DFT results

Cu24Al7Pb (space group Fm-3m); DFT (r2SCAN); density ρ: 8.00 g/cm3; E_compound − E_competing phases: 64 meV/atom; energy of cohesion: 3.91 eV per atom; electronic density of states at the Fermi level N(E_F): 0.25 per eV per atom
KThCuPo3 (space group Cmcm); r²SCAN+rVV10; density ρ: 7.71 g/cm3; E_compound − E_competing phases: 33 meV/atom; energy of cohesion: 4.00 eV per atom
YZr5N8 (space group I-4); DFT (r2SCAN); bulk modulus B: 200 GPa
Al2SiO5 (space group C2/m), (1 1 -2) surface; DFT (r2SCAN); surface formation energy: 0.82 J m-2
Li18BeZn5P3 (space group P31m); DFT (PBEsol); calculated band-gap energy: 0.00 eV
YTh2N2 (space group P-3m1); DFT (r2SCAN); density ρ: 9.67 g/cm3; E_compound − E_competing phases: 158 meV/atom; energy of cohesion: 6.44 eV per atom; electronic density of states at the Fermi level N(E_F): 0.21 per eV per atom
Pr2SeS2 (space group I-42d); HSE06+D3 (remark: 4f levels left out); calculated min. direct gap: 2.32 eV; calculated band gap with SOC: 2.13 eV
FeSi6P4 (space group P1), substitutional manganese impurity at the iron site (Mn_Fe); r²SCAN, against HSE06's band edges; donor CTL below the CB minimum: 0.60 eV; acceptor ionisation energy (E_A − E_V): 1.06 eV; distance of the deepest charge transition level from the closer band edge: 0.60 eV; acceptor-related emission peak energy: 0.61 eV; classical carrier capture barrier ΔE_b: 0.63 eV
Sr2BeSb2 (space group Pmmn); hybrid DFT (HSE06); calculated band-gap energy: 0.08 eV
TlIn7Te8Se4 (space group P1); DFT (r2SCAN); bulk modulus B: 20 GPa
Li3Ga3As4O12 (space group P2_12_12); DFT (r2SCAN); calculated band-gap energy: 3.90 eV
Tl2GeO3 (space group C2/c), (1 1 0) surface; DFT (r2SCAN); surface formation energy: 0.21 J m-2
LiMgAlTeO6 (space group R3); DFT (r2SCAN); total magnetic moment per atom: 0.00 μB/atom
TiTaCr2C3 (space group Cm); DFT (PBEsol); total magnetic moment per atom: 0.00 μB/atom
Ti3P-type Ta3Si; DFT (r2SCAN); bulk modulus B: 221 GPa
rhombohedral BaCeO3 (space group R-3c); r²SCAN+U; total magnetic moment per atom: 0.00 μB/atom
NiSi (nickel monosilicide) (space group P6/mmm); DFT (r2SCAN); total magnetic moment per atom: 0.00 μB/atom
Cd4Ta2O9 (space group Cc), (10-1) surface; DFT (r2SCAN); surface formation energy: 1.02 J m-2
KBa2AsO (space group Pnma), (1 2 1) surface; r²SCAN+rVV10 (remark: about 0.3 eV less on a face of like energy); semilocal ionization energy: 1.97 eV; CBM depth below vacuum (semi-local functional): 0.92 eV
La2CoSi (space group P6_3/mmc); DFT (r2SCAN); total magnetic moment per atom: 0.20 μB/atom
Mn2GeO6 (space group Cmmm); DFT (r2SCAN); density ρ: 5.57 g/cm3; E_compound − E_competing phases: 2 meV/atom; energy of cohesion: 4.99 eV per atom
Hf2GeSi (space group Pmma); DFT (r2SCAN); formation energy from the elements: -0.76 eV per atom
PdZr8SbAs3Te8 (space group R-3m); DFT (r2SCAN); total magnetic moment per atom: 0.00 μB/atom
Y4Si9 (space group P-6); r²SCAN+rVV10; electronic density of states at the Fermi level N(E_F): 0.25 per eV per atom
TlFe(CO3)(SeO3) (space group P31c); r²SCAN+U+rVV10; total magnetic moment per atom: 0.00 μB/atom
Li2CdSiSe4 (space group Pna21); DFT (r2SCAN); density ρ: 4.01 g/cm3; E_compound − E_competing phases: -19 meV/atom; energy of cohesion: 3.35 eV per atom
In25Se24 (space group P-31m); r²SCAN+rVV10; formation energy from the elements: -0.59 eV per atom
LiZn8InSe7S3 (space group P2/m); r²SCAN+rVV10; shear elastic modulus: 24 GPa; Young's modulus E: 62 GPa
SbO2(OH) (space group P-1); r²SCAN+D4; average volume per atom: 11.2 Å3/atom
HfMo7 (space group C2/m); DFT (r2SCAN); formation energy from the elements: -0.03 eV per atom
Ni7Pt4Te (space group Immm); DFT (r2SCAN); average volume per atom: 14.2 Å3/atom
Hf4AgHg2N2 (space group P2/m), (0 0 1) surface; DFT (r2SCAN); surface formation energy: 1.02 J m-2